DFT results

We ran DFT-r2SCAN on As at the Σ7 (321)[-111] symmetric tilt grain boundary in bcc Mo (most stable site, one solute atom per 0.93 nm²) and found that its closest As-Mo separation at the solute atom is 2.51 Å, its q_Bader of the As solute is -0.92 e and its V_Voronoi of the As solute is 15.3 Å3.